First-principles data

| Formula | Symmetry | Case | Functional | Remark | Isotropic HFCC of ²⁹Si [MHz] | Anisotropic ²⁹Si hyperfine constant b (A∥ = a + 2b) [MHz] |
|---|---|---|---|---|---|---|
| 4H-SiC | P6₃mc | Be dopant on a Si site, 4H polytype, charge -1, spin 1/2, on the hexagonal site of Si, about Cs symmetry, nucleus: Si with 4 C at 1.86 to 1.90 Å, 1.86 Å from the atom with the most spin | r2SCAN on HSE06 geometries | the isotropic part lacks core polarization | 24.1 | 0.51 |